compound  symmetry  case  theory  remark  result  measured
CoTeBr  Pmmn, no. 59  -  PBEsol+DMFT  -  largest long-lived d-shell local moment in the paramagnetic state 0.216 μB; instantaneous d-shell moment (maximum over sites) 1.373 μB; quasiparticle mass renormalisation 1.669  -
SrRuO3  Imma  -  r²SCAN  -  density ρ 6.447 g/cm^3; mean NN distance 2.088 Å; lattice parameter along the a axis 5.535 Å; unit-cell parameter b 7.825 Å; c lattice constant 5.630 Å; avg. distance from Ru to its 6 NNs 1.990 Å  SrRuO3 (orthorhombic, Pnma): density 6.484 g/cm³
BaCaGa(101)  P4/nmm, no. 129  film 4.3 angstroms in thickness  PBEsol  -  DOS near E$_{F}$ (about ±0.2 eV) 1.495 states/eV per atom  -
Sc$_{4}$Zr$_{2}$Al$_{2}$SiC  I4/mmm, no. 139  -  PBEsol  -  DOS near E$_{F}$ (about ±0.4 eV) 0.464 states/eV per atom; G$_{Hill}$ 57.63 GPa; modulus of elasticity (Hill average) 143.3 GPa; highest zone-center phonon frequency of the computed cell 597.3 cm⁻¹; alloy formation enthalpy from the P4/mmm parent compounds Sc$_{2}$ZrAlC and Sc$_{2}$ZrAlSi -5.383 meV/atom; Poisson's ratio (Voigt–Reuss–Hill average) 0.243  -
Ir$_{2}$Co(100)  C2/m, no. 12  film 9.3 angstroms in thickness  LDA  doubtful: it includes the strain energy of another functional's geometry  surface formation energy 3.50 J/m²  -
Cd$_{2}$SnO$_{4}$ (cadmium stannate)  Pbam, no. 55  point defect Al$_\text{Sn}$, site fraction 1/4  LC-ωPBE  doubtful: a hybrid seldom loses a moment, so this one has probably kept a false state from its start  calculated largest energy gap near the Fermi level 3.935 eV; calculated HOMO-LUMO gap 0.000 eV; total magnetic moment per cell 0.000 μB; maximum spin magnetic moment on a single atom 0.057 μB  -
Y$_{4}$PdGa$_{12}$  Im$\bar{3}$m, no. 229  point defect Sc$_\text{Y}$, 25% Sc doping  r2SCAN+D3(BJ)  -  DOS near E$_{F}$ (about ±0.4 eV) 0.249 states/eV per atom  -
ZrAuGa  P$\bar{6}$m2, no. 187  -  LDA  -  calculated electronic band gap 0.00 eV  -
CdZn7Te8  P3m1  Al substituting for Zn (site 5 of 7), 1 in 21  MACE-MPA-0 (machine-learned potential)  -  energy of substitution 0.36 eV  -
Sc$_{4}$O$_{5}$(001)  I4/m, no. 87  film 8.6 angstroms in thickness  BEEF-vdW  -  WF 2.36 eV  -
Pt$_{4}$In(001)  Imma, no. 74  film 6.9 angstroms in thickness  PBEsol  -  DOS near E$_{F}$ (about ±0.2 eV) 1.042 states/eV per atom  -
Ti$_{3}$Sn(100)  I4/mmm, no. 139  film 8.0 angstroms in thickness  r2SCAN+D3(BJ)  -  surface formation energy 2.09 J/m²  -
La$_{4}$PdAg$_{3}$(110)  P4/mmm, no. 123  film 13.2 angstroms in thickness  r²SCAN  doubtful  DOS near E$_{F}$ (about ±0.2 eV) 0.890 states/eV per atom  -
GeS$_{2}$ (germanium disulfide)  Fdd2, no. 43  point defect Co$_\text{Ge}$ (site 1 of 2), site fraction 1/12  r²SCAN  -  lattice parameter along the a axis 11.81 Å; unit-cell parameter b 22.77 Å; c lattice constant 7.016 Å; average distance from the dopant site to its 4 nearest neighbors 2.163 Å; relative variation of the volume per atom -6.259 %  -
Au4Ag3Al  P4/mmm  (110) surface, 6.3 Å film  PBEsol  -  WF 4.73 eV  -
Sc$_{8}$C$_{2}$BiPb$_{3}$  Amm2, no. 38  -  r²SCAN  -  calculated electronic band gap 0.00 eV  -